GGA-PBEsol gives the (001) surface of SrCuGe in P213 (12.9 Å film) an electron work function of 3.27 eV.